Formula  Symmetry  Functional  Result
tetragonal NaMn₂CuAs₂  P4/nmm  a test of r2SCAN's magnetic order (no splitting calculated)  mean altermagnetic splitting in HSE06 0.000 eV
tetragonal EuNi₂P₂  I4/mmm  PBE  formation energy -0.94 eV/atom
cubic CsKCd₂Cl₆  Fm-3m  HSE06  calculated least direct gap 3.22 eV
delta′-LiAl₃  -  PBE  volume 16.3 Å³/atom